Within DD-PBE0 on r2SCAN geometries, an extra Al atom in amorphous SiBCN with 8% H (Fermi level at mid-gap) (remark: not checked against measurements; the glass is a bond-switching model; the guest binds to a flaw of the glass in some cells) is found to have an energetically favoured charge state of 1 e.
Ga dopant on the Si sublattice at the C core of the 90° Shockley partial on the basal plane in hexagonal SiC [P6₃mc, No. 186] (4H polytype, Burgers vector 1/3⟨1-100⟩, line along ⟨11-20⟩, glide plane (0001), core structure: glide set, with the double-period reconstruction, one defect per 12.3 Å of line) was studied in HSE06 on r2SCAN geometries (remark: not checked against measurements), where its most stable charge state at the dislocation core with the Fermi level at mid-gap equals -1 e, its stable q (bulk site, EF − EV = Eg/2) equals -1 e, its ε(0/-1) − E_VBM,bulk at the core equals 0.62 eV and its (0/-1) transition level above the bulk valence band maximum for the defect in bulk material equals 0.17 eV.
an extra K atom in borosilicate glass with four B to 15 Si (Fermi level at mid-gap) was studied in r2SCAN+rVV10 on r2SCAN geometries (remark: not checked against measurements; the glass is a bond-switching model), where its energetically favoured charge state equals 1 e.
Within HSE06 on r2SCAN geometries, Au interstitial in a-As₂Se₃ (EF − E_VBM = Eg/2) (remark: the same calculation in r2SCAN missed its lab check; a learned potential made the glass; no lower charge was tried; the guest binds to a flaw of the glass in some cells) is found to have an energetically favoured charge state of -1 e.
Al interstitial in a-LaAlO₃ (EF − E_VBM = Eg/2) was studied in HSE06 on r2SCAN geometries (remark: not checked against measurements; a learned potential made the glass), where its energetically favoured charge state equals 3 e.
Within DD-PBE0 on r2SCAN geometries, one Co atom dissolved in the fluorosilicate dielectric (SiOF) with 7% F (EF − E_VBM = Eg/2) (remark: not checked against measurements; the glass is a bond-switching model) is found to have an energetically favoured charge state of 1 e.
Within PBEsol on r2SCAN geometries, Ca interstitial in hydrogenated amorphous silicon carbonitride (a-SiCN:H, 39 at.% H) (EF − E_VBM = Eg/2) (remark: not checked against measurements; the glass is a bond-switching model; no lower charge was tried) is found to have an energetically favoured charge state of 0.00 e.
an isolated Na atom dissolved in compacted a-SiO₂ (EF − E_VBM = Eg/2) was studied in PBEsol on r2SCAN geometries (remark: not checked against measurements; the glass is a bond-switching model), where its energetically favoured charge state equals 1 e.
Mo interstitial in a-Zr₂Al₂O₇ (EF − E_VBM = Eg/2) was studied in PBEsol on r2SCAN geometries (remark: not checked against measurements; a learned potential made the glass), where its energetically favoured charge state equals 3 e.
Within HSE06 on r2SCAN geometries, an extra La atom in amorphous ZrO2 (Fermi level at mid-gap) (remark: not checked against measurements; a learned potential made the glass; this method may prefer other sites) is found to have an energetically favoured charge state of 3 e.
Within r2SCAN, an extra lithium atom in a borosilicate glass with four B to 15 Si atoms (EF − E_VBM = Eg/2) (remark: not checked against measurements; the glass is a bond-switching model) is found to have an energetically favoured charge state of 1 e.
Within r2SCAN, Ge_i in CDO (SiCOH), CH3/Si = 2/3 (EF − E_VBM = Eg/2) (remark: not checked against measurements; the glass is a bond-switching model; no lower charge was tried) is found to have an energetically favoured charge state of 0.00 e.
Within PBEsol on r2SCAN geometries, interstitial Li in amorphous SiBCN containing 8% H (EF − E_VBM = Eg/2) (remark: not checked against measurements; the glass is a bond-switching model; the guest binds to a flaw of the glass in some cells) is found to have an energetically favoured charge state of 1 e.
Within DD-PBE0 on r2SCAN geometries, Rh interstitial in hydrogenated amorphous silicon carbonitride (a-SiCN:H, 39 at.% H) (EF − E_VBM = Eg/2) (remark: not checked against measurements; the glass is a bond-switching model; no lower charge was tried) is found to have an energetically favoured charge state of 0.00 e.
Within HSE06 on r2SCAN geometries, Li interstitial in a-Y₂Si₂O₇ (EF − E_VBM = Eg/2) (remark: not checked against measurements; a learned potential made the glass) is found to have an energetically favoured charge state of 1 e.
Within r2SCAN, Li interstitial in a-Nb₂O₅ (EF − E_VBM = Eg/2) (remark: not checked against measurements; a learned potential made the glass) is found to have an energetically favoured charge state of 1 e.
Within PBEsol on r2SCAN geometries, Y interstitial in a-InGaZnO₄ (EF − E_VBM = Eg/2) (remark: not checked against measurements; a learned potential made the glass) is found to have an energetically favoured charge state of 3 e.
an extra Na atom in hydrogenated amorphous silicon carbonitride (SiCN:H) with 21% H (Fermi level at mid-gap) was studied in r2SCAN+rVV10 on r2SCAN geometries (remark: not checked against measurements; the glass is a bond-switching model; the cell was lower at charge 0, which isn't counted; the guest binds to a flaw of the glass in some cells), where its energetically favoured charge state equals 1 e.
Within r2SCAN+rVV10 on r2SCAN geometries, an extra lithium atom in porous organosilicate glass (SiCOH) with a 2:3 methyl-to-Si ratio (EF − E_VBM = Eg/2) (remark: not checked against measurements; the glass is a bond-switching model) is found to have an energetically favoured charge state of 1 e.
Within PBEsol on r2SCAN geometries, an extra Cu atom in phosphosilicate glass with one P to eight Si (Fermi level at mid-gap) (remark: not checked against measurements; the glass is a bond-switching model) is found to have an energetically favoured charge state of 1 e.
S interstitial at the 30° Shockley partial dislocation in cubic Si [Fd-3m, No. 227] (Burgers vector 1/6⟨112⟩, line along ⟨110⟩, glide plane (111), core structure: glide set, with its core atoms paired along the line, one defect per 15.4 Å of line) was studied in HSE06 on r2SCAN geometries (remark: not checked against measurements), where its most stable charge state at the dislocation core with the Fermi level at mid-gap equals 0.00 e and its stable q (bulk site, EF − EV = Eg/2) equals 0.00 e.
Cs interstitial in a-Al₂O₃ (EF − E_VBM = Eg/2) was studied in HSE06 on r2SCAN geometries (remark: not checked against measurements; a learned potential made the glass), where its energetically favoured charge state equals 1 e.
Within r2SCAN+rVV10 on r2SCAN geometries, an extra Al atom in phosphosilicate glass with one P to eight Si (EF − E_VBM = Eg/2) (remark: not checked against measurements; the glass is a bond-switching model) is found to have an energetically favoured charge state of 1 e.
Within PBEsol on r2SCAN geometries, Sb interstitial in a-InGaZnO₄ (EF − E_VBM = Eg/2) (remark: not checked against measurements; a learned potential made the glass; the cell was lower at charge +3 and +4, which isn't counted) is found to have an energetically favoured charge state of 5 e.